Simulation summary

Si-I, Zn-Zn pair (Zn_Si–Zn_Si), charge +1, spin 1/2, about C2h symmetry, nucleus: Si with 3 Si at 2.34 to 2.36 Å and 1 Zn at 2.37 Å, with the most spin, mean of 2 alike by DD-PBE0 on HSE06 geometries (remark: probably depends on the cell's size; sensitive to the k-mesh) -> net unpaired spin inside the atomic Voronoi polyhedron 0.089 electrons